PdTa₂O₆ (Immm) / r2SCAN+rVV10 / ΔEf -2.49 eV per atom
MgHf(BO₃)₂ (R-3), temperature: 300 / r2SCAN / c-axis lattice thermal conductivity at 300 K from the Boltzmann transport equation with r2SCAN 7.77 W/(m K)